Simulation summary

formula  space group  case  method  remark  result
a free-standing (101) film of 6 cation layers cut from polar orthorhombic (Pca21) Hf0.5Zr0.5O2  -  polar axis c, Hf and Zr in alternate planes, with 3 H2O taken up on each face and 1 × (H⁺ taken off on the positive face and H⁺ added on the negative face) per 37 Å² cell  r²SCAN+rVV10  not checked against measurements  relative change in interlayer spacing from the bulk value for cation layers 1 and 2 (layer 1 at the positive face of the polarisation) -6.8 %; relative change in interlayer spacing from the bulk value for cation layers 2 and 3 (layer 1 at the positive face of the polarisation) 2.9 %; relative change in interlayer spacing from the bulk value for cation layers 3 and 4 (layer 1 at the positive face of the polarisation) -0.3 %; relative change in interlayer spacing from the bulk value for cation layers 4 and 5 (layer 1 at the positive face of the polarisation) -0.1 %; relative change in interlayer spacing from the bulk value for cation layers 5 and 6 (layer 1 at the positive face of the polarisation) -1.6 %
decomposition of adsorbed RhCl to Rh and Cl adatoms on Rh(211) precovered with 7.5 × 10¹⁴ O atoms/cm²  -  simulation cell of 1.07 nm² in the surface plane  harmonic transition-state theory on optB88-vdW//rev-vdW-DF2  the same calculation in rev-vdW-DF2 missed its lab check on clean surfaces' barriers; the layer rearranges into a higher form than its reference, and a lower one may exist; the barrier may be far too high, as the path may not begin at the reactant's lowest pose; the surface itself rearranges  lg(k_fwd/s⁻¹) at 200 °C 5.7; lg(k_fwd/s⁻¹) at 300 °C 6.9; lg(k_fwd/s⁻¹) at 400 °C 7.8
gaseous SiH(OEt)3  -  name: triethoxysilane  binary-encounter-Bethe (BEB) theory on Hartree-Fock orbitals with an ωB97M-V threshold  not checked against measurements  peak electron-impact total ionization cross section (TICS) 22.9 Å²; electron ionization (EI) cross-section peak energy 82 eV
cubic Al  Fm3̄m  pair of substitutional magnesium (replacing aluminum) and interstitial oxygen atoms, 1.96 Å pair in a 108-site cell, 3 host atoms common to both first shells, O–Al coordination number 3  r2SCAN  -  closest O-Al contact 1.84 Å
amorphous InGaZnO4 (cooled at 270 K/ps)  -  O atom (bonded to 1 In and 2 Ga; 3.32 Å from the defect) at an O vacancy (charge +2; the missing O was bonded to 3 In; nearest metals In at 2.3 Å, In at 2.5 Å, In at 2.7 Å, In at 3.2 Å and Ga at 3.5 Å)  HSE06 on r²SCAN geometries  such values missed their lab check; a learned potential made the glass  C_Q(¹⁷O) 6.95 MHz
aqueous cleavage of the Hf-O bond of Hf(OH)3-OAl(OH)2(H2O) (a cluster model of doped or mixed HfO2) by F⁻  -  with 3 extra explicit water molecules and 1 M etchant, route where the new group first attaches to the metal  LC-ωPBE-D3(BJ)/SMD//B3LYP-D4  this method missed its lab check; includes the metal's uptake of water; the metal may hold too few waters; forms with a further bridge, which can be much lower, were left out  complexation free energy at 25 °C (reactant complex minus separated reactants) -62.8 kJ mol⁻¹; activation free energy from the separated reactants to the first transition state (Hf–F bond formation) at 25 °C -21.7 kJ mol⁻¹; free energy at 25 °C of the intermediate with the bond unbroken and a new non-aqua ligand on the metal centre, relative to the isolated reactants -92.3 kJ mol⁻¹; ΔG of TS2 vs. separated reactants (Hf–O cleavage, 25 °C) -35.7 kJ mol⁻¹; Gibbs free energy of the product complex relative to the separated reactants at 25 °C -80.2 kJ mol⁻¹
gas-phase ligand-exchange reaction IrF₆ + SiCl₄ → IrClF₅ + SiCl₃F  -  -  ωB97X-D3(BJ)  -  transition-state entropy at 298 K and 1 bar (relative to the separated reactants, quartet path, step 2 of 2) -111.4 J/(mol K); zero-point contribution to the transition-state enthalpy (relative to the separated reactants, quartet path, step 2 of 2) -2.7 kJ/mol
SiMe3(NMe2) adsorbed on 4H-SiC(0001), with one H on each top Si atom  -  coverage 1.02 × 10¹⁴ cm⁻², molecular state  RPBE-D3//r²SCAN+rVV10  not checked against measurements  electronic adsorption energy ΔE_ads, exothermic negative -0.45 eV
amorphous Al₂O₃ with 7.2 OH/nm²  -  reaction [C6H5N]H* + Mo(NMe2)4 → [C6H5N]Mo(NMe2)3* + HNMe2 (Mo(NMe2)4 = tetrakis(dimethylamido)molybdenum) at a full inhibitor layer of aniline (bound by aniline + OH* → C6H6N* + H2O; 4.5 per nm²), 1.11 nm² slab cell, gas phase at 10 Pa  transition-state theory on r²SCAN+rVV10  not checked against measurements; from a constrained structure, not a true saddle; one patch of a glass that a learned potential made; the final products' energy is unknown; the slab has a lower form; with estimated vibrations  log10(r_net / s⁻¹) per site at 150 °C, competing reactions neglected -68.6; log10(r_net / s⁻¹) per site at 250 °C, competing reactions neglected -56.5; log10(r_net / s⁻¹) per site at 350 °C, competing reactions neglected -48.3
cubic Ni₃Si  Pm3̄m  off-center substitutional O at the Si site  LAK + defect scattering theory  not checked against measurements  specific residual resistivity (dilute limit) 34.2 μΩ cm per at.%
aqueous-phase ligand exchange [Ag(H₂O)₅]⁺ + CN⁻ → [Ag(CN)(H₂O)₂] + 3 H₂O  -  ligand, in any protonation state: cyanide  ωB97M-V/SMD//B3LYP-D4 with no outer waters  this method missed its lab check; the method's mean absolute error on like measurements is 8.1 log units; a structure keeps a stray imaginary mode  log stability constant (log₁₀ K) at 25 °C 17.9; standard free energy of reaction (ΔG°_r, 25 °C) -102.0 kJ mol⁻¹
the W adatom on bcc W(110)  -  ideal cut  r²SCAN + transition-state theory with r²SCAN vibrations  this method missed its lab check  log10 D_defect (cm²/s) at 300 °C, ∥ [001] -11.3; log₁₀ δD (surface mass transport, cm³/s, 100 °C, along [001]) -40.8; log₁₀ δD (surface mass transport, cm³/s, 300 °C, along [001]) -30.1; log₁₀ δD (surface mass transport, cm³/s, 400 °C, along [001]) -27.2